MoPt₃Si₄ in No. 62 was studied in r²SCAN, where its lowest Drude plasma frequency in any crystal direction equals 2.05 eV, its maximum plasma frequency over all directions equals 3.86 eV, its Drude plasma frequency for E ∥ a equals 3.11 eV, its b-axis plasma energy ħω_p equals 3.86 eV, its c-axis plasma energy ħω_p equals 2.05 eV and its square root of the Fermi-surface average of v_F² equals 5.26 10⁵ m/s.